Simulation summary

Within r2SCAN, B1 lithium fluoride is found to have a static dielectric constant of 8. As measured, it has a static permittivity of 9.2 (bulk). LaCeTaO6 (P321) was studied in r2SCAN (remark: without LO-TO splitting), where its highest zone-center phonon frequency equals 748 cm⁻¹. MgPdAl (P4/nmm) was studied in r2SCAN, where its density equals 5.01 g/cm³, its energy above competing phases equals 89 meV/atom, its cohesive energy equals 3.71 eV/atom and its states at Fermi level equals 0.35 per eV per atom. Cu3Ga3Se4S2 (C2) was studied in HSE06, where its net magnetic moment equals 0.0 μB per atom.